Computed values

1. Ir7Ga [Fm-3m], Zn substituting for Ga, 1 in 4: DFT-LDA density of states within about 0.4 eV of the Fermi energy 0.801 states/eV per atom